First-principles data

## alpha-stannous sulfide in Pnma, free holes
HSE06 + spin-orbit coupling results
Seebeck coefficient at 600 K and a carrier concentration of 1e+18 cm⁻³: 498 μV/K
Seebeck coefficient at 600 K and a carrier concentration of 1e+19 cm⁻³: 305 μV/K
Seebeck coefficient at 600 K and a carrier concentration of 1e+20 cm⁻³: 139 μV/K
Seebeck coefficient at 600 K and a carrier concentration of 1e+21 cm⁻³: 36 μV/K

## calcium silver fluoride (CaAg₆F₈) in R3̄, CB electrons
HSE06 + spin-orbit coupling results
Seebeck coefficient at 600 K and a carrier concentration of 1e+18 cm⁻³: -507 μV/K
Seebeck coefficient at 600 K and a carrier concentration of 1e+19 cm⁻³: -311 μV/K
Seebeck coefficient at 600 K and a carrier concentration of 1e+20 cm⁻³: -134 μV/K

## orthorhombic potassium cadmium trifluoride, CB electrons
r2SCAN + spin-orbit coupling results
Seebeck coefficient at 600 K and a carrier concentration of 1e+18 cm⁻³: -493 μV/K
Seebeck coefficient at 600 K and a carrier concentration of 1e+19 cm⁻³: -298 μV/K
Seebeck coefficient at 600 K and a carrier concentration of 1e+20 cm⁻³: -123 μV/K

## Mo₂SeS₃ in P3m1, CB electrons
HSE06 + spin-orbit coupling results
Seebeck coefficient at 600 K and a carrier concentration of 1e+18 cm⁻³: -599 μV/K
Seebeck coefficient at 600 K and a carrier concentration of 1e+19 cm⁻³: -401 μV/K
Seebeck coefficient at 600 K and a carrier concentration of 1e+20 cm⁻³: -208 μV/K
Seebeck coefficient at 600 K and a carrier concentration of 1e+21 cm⁻³: -89 μV/K

## strontium calcium sulfide (Sr₃CaS₄) in Cmmm, CB electrons
HSE06 + spin-orbit coupling results
Seebeck coefficient at 600 K and a carrier concentration of 1e+18 cm⁻³: -585 μV/K
Seebeck coefficient at 600 K and a carrier concentration of 1e+19 cm⁻³: -388 μV/K
Seebeck coefficient at 600 K and a carrier concentration of 1e+20 cm⁻³: -199 μV/K
Seebeck coefficient at 600 K and a carrier concentration of 1e+21 cm⁻³: -63 μV/K

## PdTeI2 in P-1, electrons
r2SCAN + spin-orbit coupling results
remark: The undoped crystal's own electrons and holes change the coefficient by 10 μV/K or more up to 10¹⁸ per cm³ at 300 K, up to 10¹⁹ at 600 K and up to 10²⁰ at 900 K, and the second set's often at heavier doping and lower temperature too. Those values hang on the gap, and on giving electrons and holes the same relaxation time. r2SCAN usually makes a gap too narrow. HSE06 gives these bands a gap of 0.49 eV
Seebeck coefficient at 600 K and a carrier concentration of 1e+18 cm⁻³: -98 μV/K
Seebeck coefficient at 600 K and a carrier concentration of 1e+19 cm⁻³: -180 μV/K
Seebeck coefficient at 600 K and a carrier concentration of 1e+20 cm⁻³: -181 μV/K
Seebeck coefficient at 600 K and a carrier concentration of 1e+21 cm⁻³: -84 μV/K

## gold tin phosphide (Au₄SnP₁₀) in R3m, CB electrons
HSE06 + spin-orbit coupling results
Seebeck coefficient at 600 K and a carrier concentration of 1e+18 cm⁻³: -4 μV/K
Seebeck coefficient at 600 K and a carrier concentration of 1e+19 cm⁻³: -10 μV/K
Seebeck coefficient at 600 K and a carrier concentration of 1e+20 cm⁻³: -50 μV/K

## cadmium selenate (CdSeO₄) in Pmn2₁, free holes
HSE06 + spin-orbit coupling results
Seebeck coefficient at 600 K and a carrier concentration of 1e+18 cm⁻³: 868 μV/K
Seebeck coefficient at 600 K and a carrier concentration of 1e+19 cm⁻³: 669 μV/K
Seebeck coefficient at 600 K and a carrier concentration of 1e+20 cm⁻³: 471 μV/K
Seebeck coefficient at 600 K and a carrier concentration of 1e+21 cm⁻³: 274 μV/K

## cadmium zinc telluride (CdZnTe₂) in P4̄m2, free holes
HSE06 + spin-orbit coupling results
Seebeck coefficient at 600 K and a carrier concentration of 1e+18 cm⁻³: 544 μV/K
Seebeck coefficient at 600 K and a carrier concentration of 1e+19 cm⁻³: 350 μV/K
Seebeck coefficient at 600 K and a carrier concentration of 1e+20 cm⁻³: 177 μV/K
Seebeck coefficient at 600 K and a carrier concentration of 1e+21 cm⁻³: 58 μV/K

## α-NaFeO2-type SrHfN₂, CB electrons
r2SCAN + spin-orbit coupling results
remark: The undoped crystal's own electrons and holes change the coefficient by 10 μV/K or more up to 10¹⁸ per cm³ at 600 K and up to 10¹⁹ at 900 K, and the second set's often at heavier doping and lower temperature too. Those values hang on the gap, and on giving electrons and holes the same relaxation time. r2SCAN usually makes a gap too narrow. HSE06 gives these bands a gap of 1.13 eV
Seebeck coefficient at 600 K and a carrier concentration of 1e+18 cm⁻³: -535 μV/K
Seebeck coefficient at 600 K and a carrier concentration of 1e+19 cm⁻³: -353 μV/K
Seebeck coefficient at 600 K and a carrier concentration of 1e+20 cm⁻³: -169 μV/K
Seebeck coefficient at 600 K and a carrier concentration of 1e+21 cm⁻³: -50 μV/K

## potassium trivanadate (KV₃O₈) in P2₁/m, CB electrons
r2SCAN + spin-orbit coupling results
Seebeck coefficient at 600 K and a carrier concentration of 1e+18 cm⁻³: -712 μV/K
Seebeck coefficient at 600 K and a carrier concentration of 1e+19 cm⁻³: -514 μV/K
Seebeck coefficient at 600 K and a carrier concentration of 1e+20 cm⁻³: -315 μV/K
Seebeck coefficient at 600 K and a carrier concentration of 1e+21 cm⁻³: -118 μV/K

## calcium magnesium disilicate (CaMgSi₂O₆) in C2/c, CB electrons
r2SCAN + spin-orbit coupling results
Seebeck coefficient at 600 K and a carrier concentration of 1e+18 cm⁻³: -490 μV/K
Seebeck coefficient at 600 K and a carrier concentration of 1e+19 cm⁻³: -295 μV/K
Seebeck coefficient at 600 K and a carrier concentration of 1e+20 cm⁻³: -122 μV/K

## KYGeS₄ in P2₁, CB electrons
r2SCAN + spin-orbit coupling results
Seebeck coefficient at 600 K and a carrier concentration of 1e+18 cm⁻³: -694 μV/K
Seebeck coefficient at 600 K and a carrier concentration of 1e+19 cm⁻³: -495 μV/K
Seebeck coefficient at 600 K and a carrier concentration of 1e+20 cm⁻³: -298 μV/K
Seebeck coefficient at 600 K and a carrier concentration of 1e+21 cm⁻³: -102 μV/K

## C₁₀H₂₄BrN₂NaO₅ in C2, free holes
HSE06 + spin-orbit coupling results
remark: The holes are so heavy that they may hop rather than move in bands, which the calculation assumes
Seebeck coefficient at 600 K and a carrier concentration of 1e+18 cm⁻³: 792 μV/K
Seebeck coefficient at 600 K and a carrier concentration of 1e+19 cm⁻³: 594 μV/K
Seebeck coefficient at 600 K and a carrier concentration of 1e+20 cm⁻³: 395 μV/K
Seebeck coefficient at 600 K and a carrier concentration of 1e+21 cm⁻³: 191 μV/K

## La₃ONSe₂ in C2/m, CB electrons
r2SCAN + spin-orbit coupling results
Seebeck coefficient at 600 K and a carrier concentration of 1e+18 cm⁻³: -634 μV/K
Seebeck coefficient at 600 K and a carrier concentration of 1e+19 cm⁻³: -437 μV/K
Seebeck coefficient at 600 K and a carrier concentration of 1e+20 cm⁻³: -250 μV/K
Seebeck coefficient at 600 K and a carrier concentration of 1e+21 cm⁻³: -106 μV/K

## R-niobia in C2/m, CB electrons
r2SCAN + spin-orbit coupling results
Seebeck coefficient at 600 K and a carrier concentration of 1e+18 cm⁻³: -568 μV/K
Seebeck coefficient at 600 K and a carrier concentration of 1e+19 cm⁻³: -372 μV/K
Seebeck coefficient at 600 K and a carrier concentration of 1e+20 cm⁻³: -188 μV/K
Seebeck coefficient at 600 K and a carrier concentration of 1e+21 cm⁻³: -81 μV/K

## ullmannite-type BiIrSe, CB electrons
r2SCAN + spin-orbit coupling results
remark: The undoped crystal's own electrons and holes change the coefficient by 10 μV/K or more up to 10¹⁸ per cm³ at 600 K and up to 10¹⁹ at 900 K, and the second set's often at heavier doping and lower temperature too. Those values hang on the gap, and on giving electrons and holes the same relaxation time. r2SCAN usually makes a gap too narrow. HSE06 gives these bands a gap of 1.00 eV
Seebeck coefficient at 600 K and a carrier concentration of 1e+18 cm⁻³: -551 μV/K
Seebeck coefficient at 600 K and a carrier concentration of 1e+19 cm⁻³: -430 μV/K
Seebeck coefficient at 600 K and a carrier concentration of 1e+20 cm⁻³: -244 μV/K
Seebeck coefficient at 600 K and a carrier concentration of 1e+21 cm⁻³: -114 μV/K

## hexagonal La2O2S in P-3m1, holes
r2SCAN + spin-orbit coupling results
Seebeck coefficient at 600 K and a carrier concentration of 1e+18 cm⁻³: 714 μV/K
Seebeck coefficient at 600 K and a carrier concentration of 1e+19 cm⁻³: 516 μV/K
Seebeck coefficient at 600 K and a carrier concentration of 1e+20 cm⁻³: 322 μV/K
Seebeck coefficient at 600 K and a carrier concentration of 1e+21 cm⁻³: 148 μV/K

## cesium ytterbium bromide (CsYbBr₃) in Pm3̄m, free holes
HSE06 + spin-orbit coupling results
remark: The holes are so heavy that they may hop rather than move in bands, which the calculation assumes
Seebeck coefficient at 600 K and a carrier concentration of 1e+18 cm⁻³: 882 μV/K
Seebeck coefficient at 600 K and a carrier concentration of 1e+19 cm⁻³: 684 μV/K
Seebeck coefficient at 600 K and a carrier concentration of 1e+20 cm⁻³: 485 μV/K
Seebeck coefficient at 600 K and a carrier concentration of 1e+21 cm⁻³: 286 μV/K

## thallium beryllium fluoride (TlBe₂F₅) in C2/c, free holes
HSE06 + spin-orbit coupling results
Seebeck coefficient at 600 K and a carrier concentration of 1e+18 cm⁻³: 823 μV/K
Seebeck coefficient at 600 K and a carrier concentration of 1e+19 cm⁻³: 624 μV/K
Seebeck coefficient at 600 K and a carrier concentration of 1e+20 cm⁻³: 426 μV/K
Seebeck coefficient at 600 K and a carrier concentration of 1e+21 cm⁻³: 226 μV/K

## thallium bismuth disulfide (TlBiS₂) in R3̄m, free holes
HSE06 + spin-orbit coupling results
Seebeck coefficient at 600 K and a carrier concentration of 1e+18 cm⁻³: 276 μV/K
Seebeck coefficient at 600 K and a carrier concentration of 1e+19 cm⁻³: 211 μV/K
Seebeck coefficient at 600 K and a carrier concentration of 1e+20 cm⁻³: 140 μV/K

## Na4TeO5 in P-1, electrons
HSE06 + spin-orbit coupling results
Seebeck coefficient at 600 K and a carrier concentration of 1e+18 cm⁻³: -482 μV/K
Seebeck coefficient at 600 K and a carrier concentration of 1e+19 cm⁻³: -287 μV/K
Seebeck coefficient at 600 K and a carrier concentration of 1e+20 cm⁻³: -116 μV/K

## Sc2Se3 in R-3, electrons
HSE06 + spin-orbit coupling results
Seebeck coefficient at 600 K and a carrier concentration of 1e+18 cm⁻³: -723 μV/K
Seebeck coefficient at 600 K and a carrier concentration of 1e+19 cm⁻³: -524 μV/K
Seebeck coefficient at 600 K and a carrier concentration of 1e+20 cm⁻³: -325 μV/K
Seebeck coefficient at 600 K and a carrier concentration of 1e+21 cm⁻³: -124 μV/K

## Sr2ScNbO6 in C2/m, holes
r2SCAN + spin-orbit coupling results
Seebeck coefficient at 600 K and a carrier concentration of 1e+18 cm⁻³: 816 μV/K
Seebeck coefficient at 600 K and a carrier concentration of 1e+19 cm⁻³: 617 μV/K
Seebeck coefficient at 600 K and a carrier concentration of 1e+20 cm⁻³: 420 μV/K
Seebeck coefficient at 600 K and a carrier concentration of 1e+21 cm⁻³: 227 μV/K

## Be2(BO3)(OH) in Pbca, holes
r2SCAN + spin-orbit coupling results
Seebeck coefficient at 600 K and a carrier concentration of 1e+18 cm⁻³: 724 μV/K
Seebeck coefficient at 600 K and a carrier concentration of 1e+19 cm⁻³: 526 μV/K
Seebeck coefficient at 600 K and a carrier concentration of 1e+20 cm⁻³: 328 μV/K
Seebeck coefficient at 600 K and a carrier concentration of 1e+21 cm⁻³: 141 μV/K

## antimony(III) selenide (Sb₂Se₃) in P2₁/m, free holes
r2SCAN + spin-orbit coupling results
remark: The undoped crystal's own electrons and holes change the coefficient by 10 μV/K or more up to 10¹⁸ per cm³ at 600 K and up to 10¹⁹ at 900 K, and the second set's often at heavier doping and lower temperature too. Those values hang on the gap, and on giving electrons and holes the same relaxation time. r2SCAN usually makes a gap too narrow. HSE06 gives these bands a gap of 0.42 eV
Seebeck coefficient at 600 K and a carrier concentration of 1e+18 cm⁻³: 179 μV/K
Seebeck coefficient at 600 K and a carrier concentration of 1e+19 cm⁻³: 234 μV/K
Seebeck coefficient at 600 K and a carrier concentration of 1e+20 cm⁻³: 87 μV/K
Seebeck coefficient at 600 K and a carrier concentration of 1e+21 cm⁻³: 79 μV/K

## GaSiS₃ in P3̄1m, CB electrons
HSE06 + spin-orbit coupling results
Seebeck coefficient at 600 K and a carrier concentration of 1e+18 cm⁻³: -633 μV/K
Seebeck coefficient at 600 K and a carrier concentration of 1e+19 cm⁻³: -435 μV/K
Seebeck coefficient at 600 K and a carrier concentration of 1e+20 cm⁻³: -242 μV/K
Seebeck coefficient at 600 K and a carrier concentration of 1e+21 cm⁻³: -86 μV/K

## SrCaZnSbAs in Cmc2₁, free holes
r2SCAN + spin-orbit coupling results
remark: The undoped crystal's own electrons and holes change the coefficient by 10 μV/K or more up to 10¹⁸ per cm³ at 900 K, and the second set's often at heavier doping and lower temperature too. Those values hang on the gap, and on giving electrons and holes the same relaxation time. r2SCAN usually makes a gap too narrow. HSE06 gives these bands a gap of 0.83 eV
Seebeck coefficient at 600 K and a carrier concentration of 1e+18 cm⁻³: 452 μV/K
Seebeck coefficient at 600 K and a carrier concentration of 1e+19 cm⁻³: 267 μV/K
Seebeck coefficient at 600 K and a carrier concentration of 1e+20 cm⁻³: 126 μV/K

## dizinc titanate (Zn₂TiO₄) in Fd3̄m, free holes
HSE06 + spin-orbit coupling results
Seebeck coefficient at 600 K and a carrier concentration of 1e+18 cm⁻³: 759 μV/K
Seebeck coefficient at 600 K and a carrier concentration of 1e+19 cm⁻³: 561 μV/K
Seebeck coefficient at 600 K and a carrier concentration of 1e+20 cm⁻³: 365 μV/K
Seebeck coefficient at 600 K and a carrier concentration of 1e+21 cm⁻³: 191 μV/K

## K₂ScSi₄O₁₀F in I4/m, CB electrons
r2SCAN + spin-orbit coupling results
Seebeck coefficient at 600 K and a carrier concentration of 1e+18 cm⁻³: -504 μV/K
Seebeck coefficient at 600 K and a carrier concentration of 1e+19 cm⁻³: -308 μV/K
Seebeck coefficient at 600 K and a carrier concentration of 1e+20 cm⁻³: -132 μV/K
Seebeck coefficient at 600 K and a carrier concentration of 1e+21 cm⁻³: -53 μV/K

## C-type lutetium disilicate, CB electrons
r2SCAN + spin-orbit coupling results
Seebeck coefficient at 600 K and a carrier concentration of 1e+18 cm⁻³: -491 μV/K
Seebeck coefficient at 600 K and a carrier concentration of 1e+19 cm⁻³: -295 μV/K
Seebeck coefficient at 600 K and a carrier concentration of 1e+20 cm⁻³: -122 μV/K

## CsNdTa2O7 in P4/mmm, holes
r2SCAN + spin-orbit coupling results
Seebeck coefficient at 600 K and a carrier concentration of 1e+18 cm⁻³: 764 μV/K
Seebeck coefficient at 600 K and a carrier concentration of 1e+19 cm⁻³: 566 μV/K
Seebeck coefficient at 600 K and a carrier concentration of 1e+20 cm⁻³: 368 μV/K
Seebeck coefficient at 600 K and a carrier concentration of 1e+21 cm⁻³: 179 μV/K